Calculated properties

formula; system; functional; remark; result
Ge(100)-p(2×2) (clean, buckled dimers); "C atom (bonded to 2 H, C and Al; one of 3 alike) of intact adsorbed AlEt3, θ = 0.78 nm⁻²"; r2SCAN on r2SCAN+rVV10 geometries; at best metastable, as a reacted form is lower; "net Bader charge of the carbon atom in the ground state -0.55 e; Bader atomic charge q(C) in the core-hole final state, hole charge counted -1.31 e; change in adsorbate Bader electron population from the ground state to the core-hole state (overestimates electron transfer) 0.19; spread of initial-state C 1s binding-energy shifts over like sites (maximum minus minimum) 0.53 eV"
β-Si3N4(0001) (6.0 NH2/nm², 6.0 NH/nm²); "C atom (in C4H10O2Sb; bonded to 2 H, O and C; one of 2 alike) of the adsorbed product of the step N-H* + Sb(OEt)3 → N-Sb(OEt)2* + EtOH, θ = 0.67 nm⁻²"; r2SCAN on r2SCAN+rVV10 geometries; "the product may have lower forms; less sure, as electrons probably drifted into a level that the hole pulls down"; "Bader atomic charge q(C) in the core-hole final state, hole charge counted -0.59 e; change in adsorbate Bader electron population from the ground state to the core-hole state (overestimates electron transfer) 0.11"